Computed values

Si-site Al (Al$_{Si}$) (site 2 of 3) in SiO$_{2}$ (C2) (1 in 8) was studied in DFT (PBE), where its cell parameter a equals 7.783 Å, its b-axis lattice constant equals 12.25 Å, its cell length c equals 5.006 Å, its average distance from the impurity site to the 4 nearest atoms equals 1.744 Å and its relative change in mean atomic volume equals 3.862 %.